First-principles data

(101)-oriented alpha-cristobalite SiO₂ with 4.9 Q3 Si-OH surface sites per nm², band of the O-H stretch of weakly hydrogen-bonded OH bonded to Si (one mode per cell) at the reacting site before the step O-Hf(C5H5)(NMe2)(OH)* + H2O → O-Hf(C5H5)(OH)2* + HNMe2 (earlier: HfCp(NMe2)3 binds at O-H and loses NMe2 as HNMe2, then H2O replaces the grafted group's NMe2 with OH, releasing HNMe2), simulation cell of 1.6 nm² by rev-vdW-DF2 -> ⟨d⟩ of the stretching bonds 0.981 Å